Calculated properties

c-BAs, point defect Ge<sub>As</sub>, in the q = -1 charge state; r2SCAN meta-GGA; interatomic separation r(Ge-B) for the 4 B atoms closest to Ge: 2.08 Å; force constant k of the Ge–B stretch (4 nearest B atoms): 8.9 eV/Å²